Q: What does r2SCAN+rVV10 give for triclinic C20H8F12N2O8Ru2 [P-1, #2]?
A: The elastic constant (C11) is 18.1 GPa, the elastic constant (C12) is 10.0 GPa, the elastic constant (C13) is 7.3 GPa, the elastic constant (C22) is 17.0 GPa, the elastic constant (C23) is 10.4 GPa and the elastic constant (C33) is 40.3 GPa.

Task: estimate the r2SCAN result for orthorhombic Zr2NiRh5 [Pbam, #55].
Answer: mean Bader charge (Zr) 1.73 e, mean Bader charge (Ni) -0.25 e and mean Bader charge (Rh) -0.64 e